{"formula": "Pa2AlGe5", "sg": "P4/mmm", "xc": "r2SCAN meta-GGA", "magnetization M [μB per atom]": 0.0}
{"formula": "Hf2TaO2N3", "sg": "Cmcm", "xc": "r2SCAN meta-GGA", "magnetization M [μB per atom]": 0.0}
{"formula": "ZnIn2GeN4", "sg": "I-42m", "xc": "r2SCAN+rVV10", "magnetization M [μB per atom]": 0.0}
{"formula": "Nd₂PdPtO₅", "sg": "P2/m", "xc": "r2SCAN meta-GGA", "remark": "4f moments left out", "magnetization M [μB per atom]": 0.0}
{"formula": "Cd₃SeS₂", "sg": "I4/mmm", "xc": "r2SCAN+rVV10", "magnetization M [μB per atom]": 0.0}
{"formula": "tri-alpha-PbO2-type ZnTa₂O₆", "xc": "HSE06 hybrid DFT", "magnetization M [μB per atom]": 0.0}
{"formula": "Mg₇SiN₆", "sg": "Ibam", "xc": "r2SCAN meta-GGA", "magnetization M [μB per atom]": 0.0}
{"formula": "LiZnGa", "sg": "P6₃/mmc", "xc": "r2SCAN meta-GGA", "magnetization M [μB per atom]": 0.0}
{"formula": "ScTe₂", "sg": "P3̄m1", "xc": "r2SCAN meta-GGA", "magnetization M [μB per atom]": 0.0}
{"formula": "Na₈CdPdSc₄O₁₂", "sg": "P1̄", "xc": "r2SCAN+rVV10", "magnetization M [μB per atom]": 0.0}
{"formula": "Al₅SiP₄", "sg": "R3m", "xc": "r2SCAN meta-GGA", "magnetization M [μB per atom]": 0.0}
{"formula": "Cs₃Bi", "sg": "Fm3̄m", "xc": "r2SCAN+rVV10", "magnetization M [μB per atom]": 0.0}
{"formula": "CaY₃BiSe₃", "sg": "Pm3̄m", "xc": "r2SCAN+rVV10", "magnetization M [μB per atom]": 0.0}
{"formula": "Ba₃GeO", "sg": "Pm3̄m", "xc": "r2SCAN+rVV10", "magnetization M [μB per atom]": 0.0}
{"formula": "SnBrF", "sg": "P2₁/c", "xc": "r2SCAN meta-GGA", "magnetization M [μB per atom]": 0.0}
{"formula": "ZnIn₄SnN₆", "sg": "P2₁", "xc": "r2SCAN+rVV10", "magnetization M [μB per atom]": 0.0}